DFT results

compound, case, method, remark, "infrared intensity (per cell, field normal to the surface) [km/mol]"
Q³ α-cristobalite SiO₂(101) surface (4.9 SiOH nm⁻²), "band of the bend of OH bonded to Zr (mixed with the torsion of OH bonded to Si; one mode per cell) at the reacting site after the step Zr-O-H* + HfCl4 → Zr-O-HfCl3* + HCl (earlier: ZrCl4 binds at O-H and loses Cl as HCl, then H2O replaces the grafted group's Cl with OH, releasing HCl (three times)), 1.6 nm² cell", DFT (PBEsol), not checked against measurements; the product may have lower forms, 7.3